Computed values

Formula & Case & Theory & Remark & ⁶⁷Zn quadrupole coupling C_Q (eQV_zz/h) [MHz] & η_Q \\
\hline
amorphous InGaZnO4 quenched at 3 K/ps & Zn atom (bonded to 6 O; 3.46 Å from the defect) at an O vacancy (charge +2; the missing O was bonded to 2 In and 2 Ga; nearest metals Ga at 2.0 Å, Ga at 2.3 Å, In at 2.5 Å, In at 2.5 Å and Ga at 3.0 Å) & r2SCAN & such values missed their lab check; a learned potential made the glass & 9.9 & 0.36 \\